Simulation summary

Compound	System	Method	Remark	Greatest kinetic energy of any other atom (after a recoil of 14.3 eV) [eV]
InGaZnO4	recoiling O atom, layered, Ga/Zn-ordered structure, axes b < a < c, bonded to 3 In and 1 Zn, 182-atom cell at 0 K, kicked about 3° off [010], 43° from pointing at a bonded neighbour, on a line that passes 0.2 Å from the O atom 3.3 Å ahead	r2SCAN molecular dynamics	may be off, as a trajectory didn't conserve energy well	0.9